When an O atom (bonded to 3 In and 1 Ga; 3.48 Å from the defect) at an O vacancy holding one H (charge +1; as H on metal; the missing O was bonded to 4 In; nearest metals In at 2.2 Å, In at 2.2 Å, In at 2.5 Å, In at 3.1 Å and Zn at 3.4 Å) in amorphous multicomponent oxide with In, Ga and Zn cations in a mole ratio of 10:1:1 is calculated with HSE06 on r²SCAN geometries (remark: such values missed their lab check; a learned potential made the glass; the sign means little, as η is near 1), the ¹⁷O quadrupole coupling constant (C_Q) is 2.36 MHz. When BCl3/TiN(100), clean surface (intact molecule, surface coverage 0.86 nm^-2) is calculated with vdW-DF2 (remark: the same calculation in r2SCAN+rVV10 missed its lab check), the adsorbate binding energy E_b (more negative = stronger binding) is -1.74 eV.